Simulation summary

With optB88-vdW, we obtain for TaSnSe4 (space group P2/m) a density of states within about 0.2 eV of the Fermi level of 0.429 states/eV per atom.

With DFT-PBEsol, we obtain for the (110) Li<sub>3</sub>Cd surface (space group Fm-3m) (11.6 Å thick film) a density of states within about 0.2 eV of the Fermi level of 0.492 states/eV per atom.